Calculated properties

crystal, symmetry, case, method, remark, isotropic ²⁹Si hyperfine coupling a [MHz], axial ²⁹Si hyperfine coupling b (A∥ = a + 2b) [MHz]
Si, -, "Cu_{Si}, charge -2, spin 1/2, about Cs symmetry, nucleus: Si with 4 Si at 2.36 to 2.37 Å, 2.37 Å from the atom with the most spin, mean of 2 alike", PBEsol on HSE06 geometries, the isotropic part lacks core polarization, -11.7, -2.45
alpha-quartz SiO2, P3221, "Be on Si's site, charge -1, spin 1/2, about C1 symmetry, nucleus: Si with 4 O at 1.61 to 1.63 Å, 3.51 Å from the atom with the most spin", PBEsol on HSE06 geometries, the isotropic part lacks core polarization, 14.2, -1.49
4H-SiC, -, "nearest-neighbor Ti_{Si}–V_{Si} pair, 4H polytype, charge -2, spin 1, on the hexagonal site of Si and the quasi-cubic site of Si, about Cs symmetry, nucleus: Si with 4 C at 1.83 to 1.91 Å, 1.83 Å from the atom with the most spin, mean of 2 alike, the highest in isotropic coupling's size of 3 such", r²SCAN on HSE06 geometries, the isotropic part lacks core polarization, 12.6, 0.10
beta-Si3N4, #176, "nearest-neighbor C_{N}–V_{N} pair, charge +1, spin 1/2, on the N site with 3 Si at a mean 1.74 Å and the N site with 3 Si at a mean 1.74 Å, about C1 symmetry, nucleus: Si with 2 N at 1.74 Å and 1 C at 1.85 Å, 1.85 Å from the atom with the most spin", HSE, this charge is never the stable one; the isotropic part lacks core polarization, 34.3, 1.16